Relaxed structures from a DFT study of the N vacancy at the perfect basal screw dislocation in AlN (P63mc)

They can include metastable forms and reference structures, such as a clean host or a free molecule. Learned potentials proposed many of the starting structures, and made any amorphous part.

The defect in the dipole's cell (Al288N287, charge +1), relaxed in r2SCAN:
575
Lattice="16.2484 -14.9327 1.5532 16.1962 14.9327 -1.5536 0 0 12.4276" pbc="T T T"
N 22.73 7.167 -0.671
Al 10.138 7.754 -0.584
Al 20.937 7.774 -0.491
N 20.941 9.667 -0.463
N 20.949 4.675 -0.4
Al 11.946 5.279 -0.384
N 11.934 7.176 -0.432
N 17.332 7.177 -0.375
Al 15.537 7.765 -0.36
N 15.539 9.659 -0.356
Al 11.946 10.229 -0.433
Al 17.333 10.254 -0.356
Al 20.938 2.772 -0.27
N 15.544 4.686 -0.286
Al 17.333 5.283 -0.304
N 17.328 12.15 -0.284
Al 15.537 12.737 -0.253
N 11.929 2.191 -0.167
N 17.325 2.193 -0.14
Al 15.532 2.789 -0.142
N 15.564 -0.299 0.111
N 21.002 -0.325 0.14
Al 17.347 0.297 0.081
Al 22.816 0.201 0.202
Al 11.958 0.29 0.155
N 3.773 2.204 0.188
Al 29.055 2.788 0.188
Al 15.556 -2.197 0.262
N 10.2 -0.306 0.349
N 25.42 2.155 0.348
N 11.961 -2.799 0.355
Al 20.955 -2.223 0.389
Al 10.176 -2.191 0.5
Al 7.442 2.793 0.523
N 10.159 -5.273 0.621
N 7.439 4.69 0.589
Al 25.444 5.264 0.599
Al 22.755 -4.703 0.658
N 22.74 -2.8 0.659
Al 6.537 -4.667 0.924
N 23.656 4.647 0.933
Al 23.644 7.768 0.858
N 26.393 -5.278 0.956
N 6.523 -2.77 0.957
Al 23.668 2.75 0.979
Al 9.227 5.269 0.961
N 9.219 7.17 0.953
Al 26.423 -2.22 1.112
N 20.03 7.174 1.074
Al 12.843 7.757 1.131
N 12.848 9.65 1.126
Al 20.029 10.256 1.109
N 28.201 -2.812 1.223
Al 4.733 -2.195 1.172
N 9.178 2.19 1.235
N 12.851 4.686 1.195
Al 20.031 5.28 1.154
N 14.638 7.172 1.193
Al 18.234 7.767 1.169
N 18.236 9.662 1.187
Al 14.641 10.244 1.201
N 26.475 -0.338 1.312
Al 6.481 0.329 1.306
N 20.018 2.183 1.324
N 18.241 4.687 1.253
Al 14.642 5.277 1.253
N 14.643 12.139 1.286
Al 18.23 12.741 1.278
N 4.72 -0.298 1.376
N 31.78 -0.297 1.447
Al 28.22 0.286 1.444
N 14.63 2.193 1.427
Al 12.84 2.791 1.372
Al 18.228 2.79 1.385
Al 1.122 0.302 1.467
Al 14.653 0.293 1.645
Al 20.061 0.296 1.648
N 14.645 -12.74 1.677
Al 18.24 -12.134 1.703
N 12.875 -0.303 1.723
N 18.273 -0.299 1.653
N 28.156 2.185 1.736
N 18.253 -10.235 1.845
N 14.658 -2.79 1.831
Al 18.253 -2.199 1.831
Al 4.682 2.81 1.784
N 12.864 -10.252 1.917
Al 14.659 -9.654 1.855
Al 20.045 -9.641 1.935
N 14.652 -7.759 1.917
Al 18.249 -7.165 1.935
N 18.254 -5.269 1.922
Al 14.655 -4.686 1.915
N 20.044 -2.789 1.941
Al 12.865 -2.199 1.879
Al 9.221 0.276 1.895
N 6.436 2.181 1.944
Al 26.382 2.788 1.91
N 20.046 -7.746 2.025
Al 12.858 -7.17 1.986
N 12.862 -5.279 1.997
Al 20.048 -4.688 2.003
N 23.772 -0.326 1.988
N 9.237 -2.776 2.098
N 26.371 4.673 2.109
Al 6.504 5.271 2.134
N 9.237 -7.771 2.166
N 23.683 -5.276 2.228
Al 9.248 -4.675 2.189
Al 23.696 -2.217 2.214
Al 23.673 -7.18 2.251
N 22.732 7.162 2.432
N 7.454 -5.266 2.451
Al 25.479 -4.7 2.499
Al 7.455 -2.184 2.499
Al 22.731 5.264 2.503
Al 10.138 7.754 2.524
N 25.472 -2.801 2.605
N 10.157 4.684 2.559
Al 20.937 7.765 2.611
N 20.941 9.662 2.642
N 3.824 -2.782 2.725
N 7.502 -0.291 2.711
N 22.669 2.166 2.664
N 20.935 4.695 2.71
Al 11.946 5.278 2.723
N 11.934 7.173 2.676
N 17.333 7.176 2.73
Al 15.538 7.764 2.746
Al 11.943 10.232 2.673
Al 17.333 10.253 2.75
Al 29.104 -2.208 2.805
Al 25.466 0.255 2.845
Al 10.152 2.796 2.777
Al 20.91 2.802 2.841
N 15.543 4.686 2.82
Al 17.333 5.282 2.798
N 15.54 9.658 2.752
N 17.33 12.149 2.824
N 11.929 2.191 2.939
Al 15.539 12.736 2.856
N 2.026 -0.293 2.995
N 29.117 -0.311 2.972
Al 3.808 0.313 2.979
Al 30.89 0.294 3.027
N 17.324 2.193 2.961
Al 15.531 2.789 2.962
N 17.341 -12.733 3.233
Al 15.553 -12.142 3.247
N 15.564 -0.298 3.214
Al 17.348 0.297 3.178
N 20.956 -0.309 3.266
Al 11.957 0.289 3.26
Al 22.706 0.328 3.322
N 3.773 2.204 3.296
Al 29.068 2.792 3.3
N 15.559 -10.245 3.393
Al 17.351 -9.648 3.406
N 17.351 -2.784 3.392
Al 15.557 -2.197 3.367
N 25.407 2.17 3.445
N 20.955 -10.224 3.488
Al 11.966 -9.653 3.499
N 11.95 -7.759 3.548
N 17.349 -7.752 3.48
Al 15.554 -7.167 3.471
N 15.557 -5.272 3.47
Al 17.35 -4.682 3.466
N 11.961 -2.799 3.461
Al 20.959 -2.211 3.494
N 10.199 -0.306 3.455
Al 20.957 -7.169 3.596
N 20.964 -5.268 3.574
Al 11.958 -4.69 3.557
Al 10.176 -2.191 3.606
Al 7.442 2.793 3.631
Al 10.156 -7.168 3.702
N 10.16 -5.272 3.726
N 22.746 -2.785 3.738
N 7.44 4.689 3.697
Al 25.45 5.279 3.706
N 22.752 -7.76 3.778
Al 22.758 -4.687 3.755
Al 6.536 -4.668 4.03
N 23.662 4.685 4.048
Al 23.644 7.768 3.962
N 26.393 -5.281 4.064
N 6.523 -2.771 4.064
Al 23.671 2.799 4.081
Al 9.226 5.27 4.067
N 9.216 7.171 4.06
Al 26.414 -2.209 4.2
N 20.026 7.184 4.181
Al 12.842 7.76 4.237
N 12.845 9.652 4.233
Al 20.029 10.256 4.214
N 28.195 -2.808 4.327
Al 4.733 -2.195 4.279
N 9.179 2.19 4.343
N 12.849 4.686 4.303
Al 20.02 5.295 4.26
N 14.637 7.174 4.3
Al 18.23 7.772 4.275
N 18.234 9.665 4.294
Al 14.638 10.246 4.307
N 26.444 -0.323 4.369
Al 6.481 0.329 4.413
N 19.995 2.198 4.437
N 18.232 4.695 4.361
Al 14.64 5.279 4.358
N 14.637 12.142 4.392
Al 18.229 12.741 4.385
N 4.72 -0.298 4.484
Al 28.199 0.285 4.534
N 14.627 2.193 4.532
Al 12.838 2.791 4.478
Al 18.21 2.799 4.491
N 31.787 -0.298 4.561
Al 1.125 0.303 4.577
Al 14.649 0.293 4.748
N 14.656 -12.738 4.787
Al 18.241 -12.133 4.811
N 12.873 -0.303 4.828
N 18.247 -0.298 4.764
Al 20.017 0.311 4.752
N 28.151 2.187 4.838
N 14.658 -2.79 4.937
Al 18.25 -2.199 4.938
Al 4.682 2.811 4.892
N 12.869 -10.247 5.026
N 18.254 -10.234 4.953
Al 14.663 -9.652 4.963
Al 20.046 -9.639 5.042
N 14.654 -7.757 5.024
Al 18.251 -7.163 5.041
N 18.256 -5.266 5.029
Al 14.655 -4.685 5.021
N 20.045 -2.782 5.049
Al 12.865 -2.198 4.986
N 23.751 -0.309 5.047
Al 9.222 0.275 5.002
Al 26.377 2.795 4.999
N 20.047 -7.744 5.132
Al 12.859 -7.168 5.093
N 12.863 -5.277 5.104
Al 20.05 -4.683 5.108
N 6.436 2.181 5.051
N 9.238 -2.776 5.204
N 26.374 4.68 5.214
Al 6.505 5.275 5.24
N 9.241 -7.76 5.272
N 23.68 -5.265 5.333
Al 9.248 -4.675 5.295
Al 23.686 -2.205 5.295
Al 23.671 -7.171 5.357
N 22.727 7.179 5.54
N 7.454 -5.265 5.557
Al 25.476 -4.689 5.6
Al 7.455 -2.184 5.606
Al 22.725 5.287 5.608
Al 10.136 7.759 5.628
N 25.464 -2.786 5.702
N 10.157 4.685 5.667
Al 20.933 7.776 5.718
N 20.939 9.67 5.749
N 3.823 -2.782 5.832
N 7.503 -0.291 5.818
N 22.651 2.19 5.758
N 20.929 4.712 5.817
Al 11.945 5.28 5.83
N 11.932 7.177 5.783
N 17.329 7.182 5.838
Al 11.939 10.237 5.778
Al 29.096 -2.204 5.908
Al 25.459 0.268 5.906
Al 10.153 2.797 5.885
Al 20.889 2.824 5.944
N 15.538 4.689 5.927
Al 17.325 5.289 5.905
Al 15.534 7.768 5.853
N 15.537 9.662 5.86
Al 17.33 10.256 5.857
N 17.325 12.152 5.931
N 11.929 2.191 6.047
Al 15.533 12.738 5.962
N 2.026 -0.293 6.105
N 29.1 -0.307 6.072
Al 3.808 0.314 6.088
Al 30.88 0.295 6.131
N 17.31 2.197 6.069
Al 15.521 2.792 6.069
N 17.344 -12.732 6.342
N 15.549 -0.299 6.321
Al 17.324 0.3 6.283
Al 22.672 0.361 6.339
Al 15.557 -12.14 6.357
N 20.937 -0.292 6.371
Al 11.958 0.289 6.368
N 3.774 2.205 6.403
Al 29.062 2.792 6.403
N 15.561 -10.243 6.502
Al 17.353 -9.646 6.514
N 17.349 -2.786 6.499
Al 15.553 -2.197 6.474
N 25.393 2.179 6.537
N 20.956 -10.222 6.596
Al 11.968 -9.65 6.606
N 17.35 -7.75 6.587
Al 15.554 -7.166 6.578
N 15.557 -5.272 6.577
Al 17.35 -4.683 6.572
N 11.962 -2.797 6.568
Al 20.955 -2.203 6.601
N 10.2 -0.306 6.562
N 11.951 -7.756 6.655
Al 20.959 -7.163 6.702
N 20.966 -5.26 6.681
Al 11.959 -4.688 6.665
Al 10.176 -2.191 6.713
Al 7.442 2.794 6.738
Al 10.158 -7.162 6.809
N 10.161 -5.268 6.833
N 22.749 -2.762 6.846
N 7.44 4.691 6.803
Al 25.45 5.286 6.808
N 22.753 -7.755 6.885
Al 22.759 -4.671 6.859
Al 6.536 -4.668 7.137
N 23.659 4.701 7.147
Al 23.643 7.772 7.071
N 26.388 -5.274 7.168
N 6.524 -2.77 7.171
Al 23.666 2.825 7.162
Al 9.226 5.273 7.173
N 9.215 7.177 7.166
Al 26.404 -2.201 7.297
N 20.022 7.196 7.289
Al 12.84 7.763 7.344
N 12.841 9.658 7.339
Al 20.028 10.257 7.322
N 28.185 -2.801 7.432
Al 4.733 -2.196 7.385
N 9.179 2.19 7.45
N 12.849 4.687 7.41
Al 20.011 5.311 7.365
N 14.635 7.177 7.408
Al 18.226 7.777 7.383
N 18.232 9.669 7.401
Al 14.635 10.249 7.414
N 26.418 -0.311 7.463
Al 6.481 0.329 7.52
N 19.977 2.209 7.541
N 18.227 4.701 7.466
Al 14.64 5.281 7.467
N 14.628 12.146 7.5
Al 18.228 12.741 7.491
N 4.721 -0.299 7.591
Al 28.182 0.288 7.631
N 14.628 2.195 7.644
Al 12.838 2.792 7.587
Al 18.193 2.808 7.597
N 31.774 -0.296 7.669
Al 1.118 0.302 7.684
Al 19.966 0.323 7.839
N 14.651 -12.738 7.893
Al 18.242 -12.132 7.919
N 12.873 -0.302 7.938
N 18.221 -0.301 7.864
Al 14.649 0.294 7.86
N 28.139 2.188 7.94
N 14.658 -2.789 8.046
Al 18.245 -2.202 8.045
Al 4.682 2.811 7.998
N 12.868 -10.247 8.134
N 18.255 -10.233 8.06
Al 14.662 -9.652 8.071
Al 20.047 -9.636 8.149
N 14.653 -7.757 8.132
Al 18.251 -7.162 8.149
N 18.256 -5.264 8.137
Al 14.655 -4.685 8.129
Al 12.865 -2.198 8.094
Al 9.223 0.276 8.109
Al 26.367 2.798 8.096
N 20.048 -7.74 8.239
Al 12.859 -7.168 8.201
N 12.862 -5.277 8.212
Al 20.05 -4.68 8.214
N 20.046 -2.779 8.156
N 23.746 -0.296 8.206
N 6.437 2.182 8.158
N 9.238 -2.775 8.312
N 26.367 4.679 8.319
Al 6.505 5.275 8.346
N 9.241 -7.754 8.378
N 23.676 -5.251 8.442
Al 9.248 -4.674 8.403
Al 23.685 -2.191 8.416
Al 23.67 -7.164 8.463
N 22.728 7.175 8.649
N 7.454 -5.262 8.665
Al 25.476 -4.684 8.704
Al 7.455 -2.184 8.713
Al 22.723 5.282 8.718
Al 10.136 7.759 8.734
N 25.461 -2.778 8.807
N 22.625 2.263 8.823
N 10.157 4.686 8.773
Al 20.933 7.773 8.829
N 3.822 -2.781 8.939
N 7.503 -0.29 8.925
N 20.918 4.732 8.92
Al 11.945 5.28 8.937
N 11.931 7.177 8.889
N 17.331 7.182 8.947
N 20.939 9.668 8.858
Al 11.937 10.24 8.886
Al 29.085 -2.202 9.014
Al 25.443 0.289 9.005
Al 10.152 2.798 8.992
Al 20.854 2.862 9.044
N 15.542 4.688 9.035
Al 17.33 5.29 9.018
Al 15.535 7.768 8.96
N 15.537 9.663 8.965
Al 17.331 10.257 8.964
N 17.325 12.152 9.037
Al 15.533 12.738 9.067
N 2.025 -0.293 9.21
N 29.07 -0.304 9.181
Al 3.807 0.313 9.193
Al 30.863 0.293 9.239
Al 22.509 0.475 9.231
N 11.929 2.192 9.155
N 17.32 2.198 9.184
Al 15.527 2.792 9.181
N 17.34 -12.732 9.448
N 15.557 -0.298 9.434
N 20.892 -0.298 9.446
Al 17.335 0.3 9.404
Al 15.552 -12.142 9.464
Al 11.958 0.29 9.476
N 3.773 2.205 9.509
Al 29.053 2.787 9.509
N 15.559 -10.245 9.61
Al 17.351 -9.647 9.621
N 17.35 -2.783 9.608
Al 15.554 -2.196 9.583
N 25.38 2.175 9.637
N 20.956 -10.222 9.701
Al 11.964 -9.652 9.713
N 17.349 -7.751 9.693
Al 15.553 -7.167 9.686
N 15.557 -5.272 9.684
Al 17.349 -4.681 9.681
N 11.962 -2.798 9.676
Al 20.954 -2.203 9.71
N 10.2 -0.306 9.67
N 11.949 -7.759 9.762
Al 20.96 -7.16 9.809
N 20.972 -5.253 9.788
Al 11.958 -4.689 9.772
Al 10.176 -2.191 9.821
Al 7.442 2.794 9.844
Al 10.156 -7.165 9.918
N 10.16 -5.27 9.942
N 7.439 4.691 9.91
Al 25.443 5.273 9.917
N 22.753 -7.754 9.989
Al 22.763 -4.667 9.975
N 22.764 -2.732 9.98
Al 6.535 -4.667 10.245
Al 23.643 7.77 10.179
N 26.387 -5.271 10.274
N 6.523 -2.77 10.278
Al 23.66 2.786 10.286
N 23.652 4.674 10.257
Al 9.226 5.272 10.28
N 9.216 7.176 10.272
Al 26.388 -2.206 10.408
N 20.027 7.188 10.404
Al 12.842 7.761 10.449
N 12.844 9.655 10.442
Al 20.028 10.257 10.43
N 28.175 -2.793 10.542
Al 4.733 -2.195 10.492
N 12.851 4.687 10.516
Al 20.023 5.301 10.489
N 14.636 7.175 10.514
Al 18.23 7.774 10.493
N 18.234 9.667 10.508
Al 14.638 10.247 10.521
N 26.337 -0.309 10.604
Al 6.481 0.329 10.626
N 9.178 2.19 10.556
N 20.009 2.197 10.649
N 18.237 4.694 10.576
Al 14.642 5.279 10.575
N 14.635 12.143 10.605
Al 18.229 12.741 10.598
N 4.72 -0.298 10.697
Al 28.155 0.281 10.749
Al 12.84 2.792 10.694
Al 18.218 2.798 10.713
N 31.775 -0.297 10.769
Al 1.118 0.302 10.788
N 14.629 2.194 10.751
N 14.642 -12.74 10.999
Al 18.24 -12.133 11.025
N 12.874 -0.302 11.046
N 18.259 -0.297 10.982
Al 14.651 0.294 10.969
Al 20.033 0.31 10.989
N 28.131 2.178 11.048
Al 4.681 2.811 11.105
N 12.863 -10.253 11.241
N 18.254 -10.234 11.167
Al 14.658 -9.655 11.177
N 14.651 -7.759 11.238
N 18.255 -5.267 11.243
Al 14.655 -4.685 11.236
N 14.658 -2.79 11.153
Al 12.865 -2.198 11.201
Al 18.25 -2.199 11.153
Al 9.222 0.276 11.216
Al 26.36 2.781 11.21
Al 20.046 -9.638 11.254
N 20.047 -7.742 11.342
Al 12.857 -7.17 11.309
Al 18.249 -7.164 11.255
N 12.862 -5.278 11.319
Al 20.048 -4.686 11.322
N 20.045 -2.784 11.258
N 6.436 2.182 11.264
N 9.237 -2.776 11.419
N 26.363 4.666 11.427
N 9.237 -7.764 11.486
N 23.68 -5.26 11.548
Al 9.247 -4.674 11.51
Al 6.504 5.272 11.453
Al 23.671 -7.172 11.568
Al 23.693 -2.242 11.584
N 7.453 -5.264 11.773
Al 25.48 -4.7 11.819
Al 7.455 -2.184 11.82
Al 22.733 5.273 11.828
N 25.471 -2.789 11.93
N 22.711 2.069 11.941
N 10.158 4.685 11.879
N 3.823 -2.781 12.046
N 7.503 -0.29 12.032
Al 29.093 -2.204 12.122
Al 10.153 2.797 12.098
N 2.025 -0.293 12.314
N 29.087 -0.306 12.278
Al 3.807 0.313 12.299
Al 25.52 0.258 12.263
Al 30.873 0.293 12.339
N 17.338 -12.733 12.554
Al 15.55 -12.143 12.568
N 15.558 -10.246 12.715
Al 17.351 -9.648 12.727
N 17.352 -2.785 12.714
N 20.955 -10.222 12.808
Al 11.959 -9.656 12.819
N 17.349 -7.752 12.8
Al 15.553 -7.168 12.792
N 15.557 -5.273 12.791
Al 17.35 -4.683 12.788
N 11.947 -7.762 12.869
Al 20.955 -7.171 12.916
N 20.961 -5.269 12.894
Al 11.957 -4.69 12.879
Al 10.153 -7.169 13.025
N 22.752 -7.757 13.096
